r2SCAN+D3(BJ) gives a sheet of CdCl2 (space group R-3m) (1 layer) a ⟨dNN⟩ of 2.645 Å, a distance between the outermost atomic planes of 2.907 Å and an a of 3.828 Å.
WC gives A15 Mo3Ge (space group #223) a mean density of states in a window of roughly ±0.4 eV centred on EF of 0.514 states/eV per atom.
MS-B86bl gives a (010)-oriented surface of Zr8CN2 (space group #12) (3.8 Å film) (remark: doubtful: it includes the strain energy of another functional's geometry) a specific surface energy of 1.87 J/m².
PBEsol gives Nb6C5N (space group P-31m) an elastic constant C33 of 592.8 GPa, an elastic constant C44 of 92.58 GPa, a ν_VRH of 0.304, a polycrystalline longitudinal elastic wave velocity vl of 7.975 km s⁻¹, a transverse sound velocity vt of the polycrystalline aggregate of 4.231 km s⁻¹ and a θD from the mean sound velocity of 635.5 K.